1. Nb2AlNi [Pmm2], at 8 GPa: DFT-PBEsol mean atomic volume 14.5 A^3/atom
2. MoWO6 [P21/m, monoclinic], (001) plane strained biaxially by +1%: rVV10 a-axis lattice constant 3.913 Å, cell parameter along the b axis 3.782 Å, length of lattice vector c 13.99 Å, density 6.025 g cm⁻³, mean nearest-neighbour distance 1.793 Å, shortest Mo–neighbor distance in the first coordination shell 1.692 Å
3. AsSb3Se3Te3 [Cm, monoclinic]: PET-MAD-S 1.6 (machine-learned potential) (remark: doubtful: it includes the strain energy of another functional's geometry) heat of formation -0.08 eV per atom
4. ScYbSi2 [Amm2, orthorhombic]: DFT-PBE (remark: doubtful) average DOS within approximately ±0.2 eV of the Fermi level 0.590 states/eV per atom, average Fermi velocity 3.427 10⁵ m/s